First-principles data

compound	case	method	remark	Gibbs energy of the product complex relative to the separated reactants (25 °C) [kJ/mol]
reaction of SnF$_3$-NHSn(OH)$_3$ (a model cluster for the oxidized tin nitride surface) with H$_2$O$_2$ in water that breaks the Sn–N bond without O–O cleavage	3 added explicit waters, c(etchant) = 1 mol/L, via initial addition of the new group to the metal	ωB97M-V/C-PCM//B3LYP-D4	this method missed its lab check; includes the metal's uptake of water; the metal may hold too few waters; forms with a further bridge, which can be much lower, were left out	-188.4
aqueous cleavage of the Si-Si bond of SiH(OSiH3)2-SiH3 (a cluster model of silicon's native oxide) by F⁻ with NH4⁺	extra explicit H2O: 3, etchant: 1 mol/L, preassociated, mechanism: associative	LC-ωPBE-D3(BJ)/SMD//B3LYP-D4	this method missed its lab check	-79.5
Ge-Ge bond cleavage in Ge(OH)$_3$-GeH$_3$ (a cluster model of germanium) by NH$_2$O⁻ in aqueous solution	with 3 extra explicit water molecules and 1 M etchant, via an associative route	ωB97M-V/C-PCM//B3LYP-D4	this method missed its lab check	-33.2
aqueous Ge-O scission with H$_3$PO$_4$ as the etching species (Ge(OH)$_3$-OSiH$_3$ cluster for SiGe oxide)	with 4 extra explicit water molecules and 1 M etchant, via an associative route	PBE0-D3(BJ)/SMD//B3LYP-D4	this method missed its lab check	12.4
the aqueous cleavage of the Si-Si bond of Si(SiH3)F2-SiH3 (a cluster model of silicon) by F⁻	2 further explicit waters, etchant at 1 mol/L, associative path	ωB97M-V/SMD//B3LYP-D4	this method missed its lab check	-145.2
the aqueous cleavage of the Si-O bond of SiF3-OZr(OH)3 (a cluster model of a silicate of Zr) by acid hydrolysis with H3O⁺	3 further explicit waters, etchant at 1 mol/L, associative path	PBE0-D3(BJ)/SMD//B3LYP-D4	this method missed its lab check; includes the metal's uptake of water; the metal may hold too few waters; forms with a further bridge, which can be much lower, were left out	-19.1
reaction of Zn(OH)(H$_2$O)$_2$-OSn(OH)$_3$ with H2C2O4 in water breaking the Zn-O bond (cluster model of an In, Ga, Zn or Sn oxide such as IGZO or ITO)	3 added explicit waters, c(etchant) = 1 mol/L, via initial addition of the new group to the metal	PBE0-D3(BJ)/SMD//B3LYP-D4	this method missed its lab check; includes the metal's uptake of water; the metal may hold too few waters; forms with a further bridge, which can be much lower, were left out	-145.1
wet-etch step in which H$_3$PO$_4$ and H$_3$O⁺ in water jointly break the Si-O bond of the SiO$_2$ cluster model Si(OH)$_3$-OSiH$_3$	extra explicit H2O: 3, etchant: 1 mol/L, preassociated, mechanism: associative	ωB97M-V/SMD//B3LYP-D4	this method missed its lab check	39.0
wet-etch reaction in which aqueous OH⁻ breaks the Si-Si bond of silicon modeled as a SiH$_2$(SiH$_3$)-SiH$_3$ cluster	with 4 extra explicit water molecules and 1 M etchant, via an associative route	PBE0-D3(BJ)/SMD//B3LYP-D4	this method missed its lab check	-51.8
aqueous-phase silicon–nitrogen bond hydrolysis assisted by NH$_3$ in silicon nitride modeled as the Si(NHSiH$_3$)(NH$_2$)$_2$-NHSiH$_3$ cluster	with 3 extra explicit water molecules and 1 M etchant, via an associative route	r2SCAN-D4/SMD//B3LYP-D4	this method missed its lab check	-30.8
cleavage of the Si–O bond of SiF$_3$-OH by H$_3$PO$_4$ in the presence of H$_3$O⁺ in water	extra explicit H2O: 3, etchant: 1 mol/L, preassociated, mechanism: associative	PBE0-D3(BJ)/SMD//B3LYP-D4	this method missed its lab check	34.0
aqueous cleavage of the Si-O bond of Si(OSi(OH)3)2F-OSi(OH)3 (a cluster model of SiO2) by water (helped by H3PO4)	with 3 extra explicit water molecules and 1 M etchant, via an associative route	LC-ωPBE-D3(BJ)/SMD//B3LYP-D4	this method missed its lab check	33.3